| Crystal | Symmetry | System | Method | Remark | Result |
|---|---|---|---|---|---|
| NaPd3 | Pm-3m | - | r²SCAN | - | D$_{calc}$ 9.09 g/cm³; ΔE vs. competing phases 117 meV atom⁻¹; E$_{coh}$ 3.36 eV/atom; DOS at the Fermi level 0.97 per eV per atom |
| tetragonal ZnBeSi$_{2}$N$_{4}$ | I$\bar{4}$ | - | r2SCANh | - | ΔE$_{f}$ -1.15 eV/atom |
| MAX-phase Hf$_{2}$AlC | - | neutral Al monovacancy ($\mathrm{V_{Al}}$) | r²SCAN | - | vacancy-induced change in total magnetic moment 0.00 μ_B |
| triclinic MnGa$_{3}$Nb$_{11}$WO$_{36}$ | P1 | - | r2SCANh | the magnetic order is undecided | net magnetization 0.10 μB/atom |